| formula | space group | method | E_form [eV per atom] |
|---|---|---|---|
| Mg2PdIn | P4/mmm | r2SCAN meta-GGA | -0.46 |
| TaSeAt | F-43m | r2SCAN+rVV10 | -0.62 |
| CaLa2Te4 | I-42d | r2SCAN+rVV10 | -1.88 |
| Tl3OF | P2_1/m | r2SCAN+rVV10 | -1.06 |
| ZnFeO(BO3) | Pmc2_1 | r2SCAN+U | -2.04 |
| KSrFeCmO6 | F-43m | r2SCAN+U | -2.26 |
| SrLa2 | P-3m1 | r2SCAN meta-GGA | 0.07 |
| Mg14GaBi | Amm2 | r2SCAN meta-GGA | -0.01 |
| CaLaSi | Pnma | r2SCAN meta-GGA | -0.57 |
| AgPdMoO5 | C2/c | r2SCAN meta-GGA | -1.16 |
| Cu11Mg4O15 | Pm | r2SCAN meta-GGA | -1.31 |
| Mg4MnPt5 | P4/mmm | r2SCAN meta-GGA | -0.87 |